First-principles data

monoclinic BiCuIrO6 in Pc, No. 7, 193Ir Mössbauer resonance
functional: r²SCAN
electric quadrupole splitting at the iridium nucleus: -2.40 mm/s
iridium electric field gradient (Vzz): -13.7 ×10²¹ V/m²
EFG asymmetry parameter η at the Ir site: 0.95

tetragonal CaLaAu4Zn2 in P4/mmm, No. 123, 197Au Mössbauer resonance
functional: r²SCAN
electric quadrupole splitting at the gold nucleus: 0.25 mm/s
gold electric field gradient (Vzz): 2.33 ×10²¹ V/m²
EFG asymmetry parameter η at the Au site: 0.32

monoclinic La2Au2Al3 in C2/m, No. 12, 197Au Mössbauer resonance
functional: r²SCAN
electric quadrupole splitting at the gold nucleus: 1.41 mm/s
gold electric field gradient (Vzz): 13.3 ×10²¹ V/m²
EFG asymmetry parameter η at the Au site: 0.07

tetragonal Sc3Ir2Cu in P4/mmm, No. 123, 193Ir Mössbauer resonance
functional: r²SCAN
electric quadrupole splitting at the iridium nucleus: 0.83 mm/s
iridium electric field gradient (Vzz): 5.39 ×10²¹ V/m²
EFG asymmetry parameter η at the Ir site: 0.00